crystal & space group & case & theory & result \\
\hline
Ba$_{11}$BiCu$_{6}$W$_{6}$O$_{36}$ & P1 & - & HSE06 & magnetic moment 0.02 μ_B/atom \\
PdGaF$_{7}$ & P2$_{1}$/c & - & r2SCAN+rVV10 & average volume per atom 11.6 Å^3/atom \\
RbMgSb & P4/nmm & gap: HSE06, wavelength: 589, thickness: 500 & r2SCAN with independent particles and HSE06's gap & difference in optical absorption threshold between polarizations 0.44 eV; linear absorption coefficient at a wavelength of 589 nm 1.85 per μm; photovoltaic efficiency limit for an absorber thickness of 500 nm 18.7 %; ε$_{∞}$ (IPA) 7.10 \\
Mg2Zn3As2Te2 & P-421m & - & r2SCAN+rVV10 & magnetic moment 0.00 μ_B/atom \\
Pt$_{3}$Cu$_{4}$Zn & P6$_{3}$/mmc & - & r2SCAN & average volume per atom 13.4 Å^3/atom \\
Ta$_{2}$FeOsAl$_{2}$ & C2/m & (31$\bar{2}$) facet & r2SCAN & surface energy per unit area 2.63 J/m^2 \\
In2Ti5O11 & P-1 & - & r2SCAN+U+rVV10 & magnetic moment 0.00 μ_B/atom \\
Ca$_{11}$Co$_{8}$PdGe$_{12}$O$_{48}$ & C2 & - & r2SCAN+U & shear modulus 67 GPa; Young's modulus 174 GPa \\